- alpha-CsSO2F (space group Pnma): r2SCAN meta-GGA energy above hull 53 meV/atom, cohesive energy 3.96 eV/atom, density 3.40 g/cm³